Q: What does LAK on r2SCAN geometries give for an O vacancy (charge +1; the missing O was bonded to 3 In and 1 Ga; nearest metals In at 2.1 Å, In at 2.3 Å, Ga at 2.3 Å, In at 2.5 Å and Ga at 3.4 Å) in glassy InGaZnO₄ (remark: not checked against measurements; a learned potential made the glass; it may ionize in a larger cell; this form is never the stable one in HSE06)?
A: The standard deviation σ of the entire In, Ga and H hyperfine pattern in ESR is 174.0 mT, the standard deviation of the complete electron paramagnetic resonance line shape from hyperfine coupling to all indium, gallium and hydrogen nuclei but the single largest contributor is 105.2 mT and the spin participation number divided by the number of atoms in the cell (N ≈ 170) is 0.175.